Calculated properties

Within r2SCAN, ordered ScTe0.25Se0.75 (space group Pmmm) is found to have a n(Se 4p) per atom summed over filled states of 4.8 and a barycentre of the filled part of the Se 4p band referenced to the Fermi energy of -5.26 eV. Cl4Te (space group C2/c) was studied in r²SCAN+rVV10, where its n(Te 5s) per atom summed over filled states equals 1.9, its centre of gravity of the occupied Te 5s states with respect to the top of the valence band equals -10.67 eV, its n(Te 5p) per atom summed over filled states equals 2.6, its n(Cl 3p) per atom summed over filled states equals 5.3 and its centre of gravity of the occupied Cl 3p states with respect to the top of the valence band equals -1.97 eV. Within r²SCAN+rVV10, Bi2CdCs4 (space group R-3m) is found to have a n(Cs 5p) per atom summed over filled states of 6.0, a centre of gravity of the occupied Cs 5p states with respect to the top of the valence band of -9.65 eV, a n(Cd 4d) per atom summed over filled states of 10, a centre of gravity of the occupied Cd 4d states with respect to the top of the valence band of -8.63 eV, a n(Bi 6s) per atom summed over filled states of 1.9 and a centre of gravity of the occupied Bi 6s states with respect to the top of the valence band of -9.59 eV. Pt6Al2B (space group Fm-3m) was studied in r2SCAN, where its n(Pt 5d) per atom summed over filled states equals 9.0, its barycentre of the filled part of the Pt 5d band referenced to the Fermi energy equals -4.35 eV, its n(Al 3p) per atom summed over filled states equals 2.1, its barycentre of the filled part of the Al 3p band referenced to the Fermi energy equals -5.38 eV, its n(B 2p) per atom summed over filled states equals 2.5 and its barycentre of the filled part of the B 2p band referenced to the Fermi energy equals -7.04 eV. Within r2SCAN, Au2CaGaZn2 (space group P-3m1) is found to have a n(Ga 4p) per atom summed over filled states of 3.0 and a barycentre of the filled part of the Ga 4p band referenced to the Fermi energy of -3.65 eV. Within r2SCAN, Mg2Pd3Ti (space group Cmmm) is found to have a n(Ti 3d) per atom summed over filled states of 2.8, a barycentre of the filled part of the Ti 3d band referenced to the Fermi energy of -2.46 eV, a n(Pd 4d) per atom summed over filled states of 9.5 and a barycentre of the filled part of the Pd 4d band referenced to the Fermi energy of -3.62 eV. Within r2SCAN, Zr5TaRu6 (space group Immm) is found to have a n(Zr 4d) per atom summed over filled states of 2.9, a barycentre of the filled part of the Zr 4d band referenced to the Fermi energy of -3.22 eV, a n(Ta 5d) per atom summed over filled states of 3.7, a barycentre of the filled part of the Ta 5d band referenced to the Fermi energy of -3.45 eV, a n(Ru 4d) per atom summed over filled states of 7.4 and a barycentre of the filled part of the Ru 4d band referenced to the Fermi energy of -3.13 eV. Within r2SCAN, FLaO3Se (space group P21/c) is found to have a n(O 2p) per atom summed over filled states of 4.8, a centre of gravity of the occupied O 2p states with respect to the top of the valence band of -2.31 eV, a n(F 2p) per atom summed over filled states of 5.5 and a centre of gravity of the occupied F 2p states with respect to the top of the valence band of -3.04 eV. CuPd2PtO6 (space group Cmmm) was studied in r²SCAN+U, where its n(O 2p) per atom summed over filled states equals 4.9 and its barycentre of the filled part of the O 2p band referenced to the Fermi energy equals -4.68 eV. Cl4NaNbO (space group C2) was studied in r²SCAN+rVV10, where its n(Nb 4d) per atom summed over filled states equals 2.8, its centre of gravity of the occupied Nb 4d states with respect to the top of the valence band equals -3.05 eV, its n(O 2p) per atom summed over filled states equals 4.7, its centre of gravity of the occupied O 2p states with respect to the top of the valence band equals -2.73 eV, its n(Cl 3p) per atom summed over filled states equals 5.4 and its centre of gravity of the occupied Cl 3p states with respect to the top of the valence band equals -1.36 eV. Within r2SCAN, AlPaVO6 (space group P312) is found to have a n(V 3d) per atom summed over filled states of 2.9, a centre of gravity of the occupied V 3d states with respect to the top of the valence band of -3.91 eV, a n(O 2p) per atom summed over filled states of 4.8 and a centre of gravity of the occupied O 2p states with respect to the top of the valence band of -4.15 eV. Within r2SCAN, N8Na4NpU3 (space group R-3m) is found to have a n(Np 5f) per atom summed over filled states of 3.8, a centre of gravity of the occupied Np 5f states with respect to the top of the valence band of -1.13 eV, a n(N 2p) per atom summed over filled states of 3.8 and a centre of gravity of the occupied N 2p states with respect to the top of the valence band of -3.07 eV. Ba3In2Sn2 (space group C2/m) was studied in r2SCAN, where its n(Ba 5p) per atom summed over filled states equals 6.0, its barycentre of the filled part of the Ba 5p band referenced to the Fermi energy equals -14.08 eV, its n(In 5s) per atom summed over filled states equals 1.3, its barycentre of the filled part of the In 5s band referenced to the Fermi energy equals -5.63 eV, its n(In 5p) per atom summed over filled states equals 2.6 and its barycentre of the filled part of the In 5p band referenced to the Fermi energy equals -2.05 eV. Within r²SCAN+U, F6InNiTl (space group P312) is found to have a n(In 5s) per atom summed over filled states of 0.4, a centre of gravity of the occupied In 5s states with respect to the top of the valence band of -5.63 eV, a n(In 5p) per atom summed over filled states of 0.5, a centre of gravity of the occupied In 5p states with respect to the top of the valence band of -3.99 eV, a n(F 2p) per atom summed over filled states of 5.6 and a centre of gravity of the occupied F 2p states with respect to the top of the valence band of -3.18 eV. Mg31ZnO32 (space group Pm-3m) was studied in r2SCAN, where its n(Zn 3d) per atom summed over filled states equals 10, its centre of gravity of the occupied Zn 3d states with respect to the top of the valence band equals -4.13 eV, its n(O 2p) per atom summed over filled states equals 5.5 and its centre of gravity of the occupied O 2p states with respect to the top of the valence band equals -1.97 eV. LaPtAl2Ge (space group I4mm) was studied in r2SCAN, where its n(Al 3p) per atom summed over filled states equals 2.0, its barycentre of the filled part of the Al 3p band referenced to the Fermi energy equals -3.67 eV, its n(Ge 4s) per atom summed over filled states equals 1.3, its barycentre of the filled part of the Ge 4s band referenced to the Fermi energy equals -8.82 eV, its n(Ge 4p) per atom summed over filled states equals 2.9 and its barycentre of the filled part of the Ge 4p band referenced to the Fermi energy equals -3.08 eV. PbTiO3 (space group R-3) was studied in r2SCAN, where its n(Pb 6s) per atom summed over filled states equals 1.7, its centre of gravity of the occupied Pb 6s states with respect to the top of the valence band equals -6.07 eV, its n(Pb 6p) per atom summed over filled states equals 1.0, its centre of gravity of the occupied Pb 6p states with respect to the top of the valence band equals -3.04 eV, its n(Ti 3d) per atom summed over filled states equals 1.9 and its centre of gravity of the occupied Ti 3d states with respect to the top of the valence band equals -3.70 eV. Within r²SCAN+rVV10, Tl2S3 (space group Cmc21) is found to have a n(Tl 6s) per atom summed over filled states of 1.9, a centre of gravity of the occupied Tl 6s states with respect to the top of the valence band of -4.82 eV, a n(Tl 6p) per atom summed over filled states of 0.9, a n(S 3p) per atom summed over filled states of 4.3 and a centre of gravity of the occupied S 3p states with respect to the top of the valence band of -3.52 eV. Within r2SCAN, S2Sn (space group Fd-3m) is found to have a n(Sn 5s) per atom summed over filled states of 1.2, a centre of gravity of the occupied Sn 5s states with respect to the top of the valence band of -7.41 eV, a n(Sn 5p) per atom summed over filled states of 2.0, a n(S 3p) per atom summed over filled states of 4.5 and a centre of gravity of the occupied S 3p states with respect to the top of the valence band of -1.83 eV. AgAu4Ca3 (space group P4/mmm) was studied in r2SCAN, where its n(Ag 4d) per atom summed over filled states equals 9.9, its barycentre of the filled part of the Ag 4d band referenced to the Fermi energy equals -4.56 eV, its n(Au 5d) per atom summed over filled states equals 9.8 and its barycentre of the filled part of the Au 5d band referenced to the Fermi energy equals -4.65 eV. NaTlGe2Cl6 (space group C2/c) was studied in r²SCAN+rVV10, where its n(Cl 3p) per atom summed over filled states equals 5.4 and its centre of gravity of the occupied Cl 3p states with respect to the top of the valence band equals -2.49 eV. Within r2SCAN, Nb5C2 (space group C2/c) is found to have a n(Nb 4d) per atom summed over filled states of 4.0, a barycentre of the filled part of the Nb 4d band referenced to the Fermi energy of -2.26 eV, a n(C 2p) per atom summed over filled states of 3.2 and a barycentre of the filled part of the C 2p band referenced to the Fermi energy of -3.98 eV. Within r²SCAN+U+rVV10, Cl6NiSn (space group P-31c) is found to have a n(Ni 3d) per atom summed over filled states of 8.3, a centre of gravity of the occupied Ni 3d states with respect to the top of the valence band of -2.82 eV, a n(Sn 5s) per atom summed over filled states of 1.1, a centre of gravity of the occupied Sn 5s states with respect to the top of the valence band of -7.92 eV, a n(Sn 5p) per atom summed over filled states of 1.8 and a n(Cl 3p) per atom summed over filled states of 5.4. Within r²SCAN+rVV10, C4H4ClN3 (space group Cmce) is found to have a n(Cl 3p) per atom summed over filled states of 5.1 and a centre of gravity of the occupied Cl 3p states with respect to the top of the valence band of -3.78 eV.